Simulation summary

Calculations on tungsten on the gallium site near the interface of a-HfO2 on a-InGa3Zn2O8 (1.5 Å into the amorphous InGa3Zn2O8 from interface 1) with HISS (remark: one site in one model; one charge is only metastable; includes a wider rearrangement of the stack; the same calculation in HSE06 missed its lab check) yield a (+2/+1) charge transition level above the VBM of amorphous InGa3Zn2O8 of 5.01 eV. With rev-vdW-DF2, we obtain for the elementary step SiIN(CH3)2* + * → N(CH3)2* + SiI* on Si-terminated Mo3Si(110) (remark: this method missed its lab check) a transition-state energy relative to the adsorbed reactant of 0.65 eV.